Computed values

single Mo adatom on fcc Co(111) by RPBE => shortest adatom–Co bond length at the global-minimum site 2.22 Å, adatom z coordinate at its ground-state site, with the clean surface's topmost atom at z = 0 1.62 Å, Bader charge at the most stable site 0.38 e, abs(m_s) of the adatom from Hirshfeld partitioning, lowest-energy adsorption site 0.96 Bohr magnetons, energy in the hcp hollow less that in the fcc hollow -0.317 eV